SiBrCl adsorbate on the silicon-terminated (112) face of tetragonal-phase WSi2 | RPBE//rev-vdW-DF2 (remark: the same calculation in rev-vdW-DF2 missed its lab check) | formation energy relative to HCl(g), SiH4(g), HBr(g) and H2(g) -1.58 eV
pristine (-111) facet of m-ZrO2, F atom (bonded to 2 Zr of the surface) of reacted hexafluorobutadiene (split into C4F4 (on O and Zr) and 2 × F (on Zr)), adsorbate coverage of 0.75 per nm² | r²SCAN ΔSCF on r²SCAN+rVV10 geometries (remark: its lab check passed, but had no case like this; other products may be lower) | F 1s XPS peak position on a binding-energy scale zeroed at the adsorbate-free surface's vacuum level and calibrated with one measured line 689.03 eV